Calculated properties

Formula	System	Theory	Remark	Nearest Rh neighbour distance from the N solute [Å]	N solute charge from Bader analysis [e]	Voronoi cell volume of the N solute [Å3]
interfacial N in the Rh(111)/SiO2(0001) coincidence interface (crystalline SiO2, α-quartz structure, O-terminated)	most stable site, solute coverage 1 atom per 0.81 nm², 13:4 coincidence cell, 13.9° rotation, SiO2 strained -1.5% and -1.5%	r²SCAN	an idealized interface, with no sites tried inside the SiO2	1.86	-0.65	12.7
N at the Rh/TiN coincidence interface (Rh(111) ∥ TiN(111), N-terminated)	most stable site, solute coverage 1 atom per 1.00 nm², 16:13 coincidence cell, 13.9° rotation, TiN strained -0.4% and -0.4%	r²SCAN	an idealized interface, with no sites tried inside the TiN	1.95	-0.85	10.5